When cubic TiCu4Se4 in P-43m, #215 (temperature: 300) is calculated with derived from AMSET without the carriers' screening of phonons (r²SCAN's bands fitted to HSE06's, with spin-orbit coupling), and from the phonons' Boltzmann equation (r²SCAN), the peak figure of merit with electrons at 300 K for the calculated lattice is 0.36.